SnSi5N8 (R-3m) by GFN1-xTB (tight binding) => elastic tensor component C13 119.0 GPa, elastic tensor component C33 499.2 GPa, elastic tensor component C44 172.0 GPa, VRH Poisson's ratio 0.199, HV (empirical estimate) 26.21 GPa, polycrystalline longitudinal sound velocity 9.860 km s⁻¹
TiTaC₂ (P4/mmm) by DFT (PBEsol) => elastic tensor component C13 126.8 GPa, elastic tensor component C33 670.2 GPa, elastic tensor component C44 190.5 GPa, VRH Poisson's ratio 0.211, polycrystalline longitudinal sound velocity 7.759 km s⁻¹, transverse elastic wave velocity in the polycrystal 4.693 km s⁻¹
In2PBr (R3m) by PBE+D3(BJ) => elastic tensor component C13 9.78 GPa, elastic tensor component C33 25.34 GPa, elastic tensor component C44 4.06 GPa, VRH Poisson's ratio 0.322
AgCu₂Br₃ (I4̄m2) by GFN1-xTB (tight binding) => elastic tensor component C13 43.03 GPa, elastic tensor component C33 55.17 GPa, elastic tensor component C44 11.06 GPa
ScGe2SbTe5 (P3m1) by rVV10 => elastic tensor component C13 26.91 GPa, elastic tensor component C33 65.66 GPa, elastic tensor component C44 25.61 GPa
In2GaAlS6 (P-6m2) by DFT (PBEsol) => elastic tensor component C13 48.34 GPa, elastic tensor component C33 152.5 GPa, elastic tensor component C44 40.07 GPa, VRH Poisson's ratio 0.338, polycrystalline longitudinal sound velocity 5.429 km s⁻¹, transverse elastic wave velocity in the polycrystal 2.686 km s⁻¹
IrCu (P-6m2) by DFT (PBE) => elastic tensor component C13 137.0 GPa, elastic tensor component C33 350.6 GPa, elastic tensor component C44 54.03 GPa, directionally averaged bare plasma frequency 5.879 eV, in-plane Drude plasma frequency 6.630 eV, direction-averaged resistivity scaling figure of merit (ρ0λ) 6.764 10⁻¹⁶ Ω m²
TiInN2 (P4/mmm), on the lattice of HfTiN2 by r2SCAN meta-GGA => elastic tensor component C13 197.4 GPa, elastic tensor component C33 481.8 GPa, elastic tensor component C44 124.4 GPa, VRH Poisson's ratio 0.289, polycrystalline longitudinal sound velocity 7.904 km s⁻¹, transverse elastic wave velocity in the polycrystal 4.304 km s⁻¹